Calculated properties

Formula, Space group, Case, Theory, Computed energy gap [eV]
B5P2AsSb2, C2, -, HISS, 1.99
PdNi4, I4/m, "(110) surface, 4.0 Å film", DFT (r2SCAN), 0.00